We ran PET-OMat-S (machine-learned potential) on a two-dimensional crystal of ordered In0.75Ga0.25Se0.75S0.25 and found that its energy of mixing from In3GaSe4 and In3GaS4 as such sheets is 0.297 meV/atom.